barium strontium zirconium oxide (BaSr2Zr3O9) (space group P4/mmm, tetragonal), with the lattice vectors of BaSr2Ti3O9 by r2SCAN => calculated direct band gap 4.052 eV
magnesium aluminum nitride (Mg3Al2N4) (space group C2/c, monoclinic), ε_[100] = +2.4%, uniaxial by PET-OMAD-S (machine-learned potential) => energy relative to the unstrained structure 2.151 meV per atom, uniaxial stress (+ tensile, − compressive) 2.561 GPa
magnesium zinc oxide (Mg3Zn5O8) (space group Pm, monoclinic), Pm site ordering, fraction of unlike pairs = 46% by SevenNet-l3i5 (machine-learned potential) => ΔE_f -1.9 eV atom⁻¹
Cu3PbO4 (space group Cm), on the lattice of Sn3PbO4 by rev-vdW-DF2 => calculated bandgap 0.0 eV
lanthanum yttrium oxide (La3YO6) (space group P3m1, trigonal), ε_[1-100] = -2%, uniaxial by PBE => cell volume per atom 16 Å^3/atom
Zn4SSe2Te (space group P3m1, trigonal) by PBEsol => Hill shear modulus 27.52 GPa, Young's modulus E in the Hill approximation 71.96 GPa, single-crystal elastic constant C11 100.8 GPa, single-crystal elastic constant C12 46.04 GPa, single-crystal elastic constant C13 36.21 GPa
Hf5B4N (space group R-3m, rhombohedral) by revTPSS (remark: doubtful: it includes the strain energy of another functional's geometry) => ΔE_f -0.8 eV atom⁻¹
GeSb (space group P4/mmm, tetragonal) by PBE => ΔE_f 0.2 eV atom⁻¹
omeiite (OsAs2) by HSE06 => calculated direct band gap 1.627 eV
SnSi3Ge4 (space group P-43m, cubic) by LDA => calculated direct band gap 0.232 eV
yttrium scandium indium phosphide (Y3Sc2InP6) (space group P3m1, trigonal) by LDA (remark: doubtful: it includes the strain energy of another functional's geometry) => ΔE_f -1.3 eV atom⁻¹
clausthalite (PbSe), +2% (111) biaxial strain by PBEsol (remark: without LO-TO splitting) => ω_max(Γ) 59 cm-1; vs expt.: unstrained PbSe (Fm-3m): zone-centre TO phonon = 5.4 meV (far-infrared reflection)